DFT results

Crystal, Symmetry, Theory, Result
lithium barium rhenium hydride LiBa₂ReH₆, Fm3̄m, r2SCAN, D_calc 6.04 g/cm3; E_compound − E_competing phases 92 meV/atom; cohesive energy per atom 3.16 eV per atom
Hg5Se4S, R3m, r2SCAN+rVV10, bulk elastic modulus 55 GPa
iron aluminum sulfide Fe₉Al₃S₁₆, P4̄m2, r2SCAN, D_calc 3.62 g/cm3; E_compound − E_competing phases 60 meV/atom; cohesive energy per atom 4.26 eV per atom; Fermi-level density of states 0.33 per eV per atom
Bi2 Cs1 Li1 Mg3 Se1, Aem2, DD-r2SCANH with spin-orbit coupling, calculated Eg 1.68 eV
sodium thallium chloride Na₂TlCl₅, Cmcm, HSEsol, calculated Eg 2.82 eV
B2 Hf1 O5, P1, r2SCAN, ΔEf -2.95 eV per atom
BiNbOF6, Aem2, r2SCANh, atomic volume 15.6 A^3/atom
sodium silver copper oxide Na₃AgCu₄O₈, Pmm2, r2SCAN+U, bulk elastic modulus 61 GPa